Calculated properties

Crystal  Case  Theory  Remark  Shift of the onset of the O K-edge absorption (relative to the same atom without the defect) [eV]  Shift of the centroid of the O K-edge absorption (relative to the same atom without the defect) [eV]
reduced-density amorphous InGaZnO$_{4}$ (ρ = 5.24 g cm⁻³)  O atom (of a hydroxyl; neighbours Ga at 2.09 Å (which has 5 O), Ga at 2.10 Å (5 O), Zn at 2.15 Å (4 O); H at 0.968 Å; 0.97 Å from the defect) at interstitial H (charge +1; as a hydroxyl; nearest metals Ga at 2.4 Å, Ga at 2.5 Å, Ga at 2.5 Å, Ga at 2.6 Å and Zn at 2.8 Å)  r²SCAN with a full core hole  such values missed their lab check; a learned potential made the glass  1.83  0.65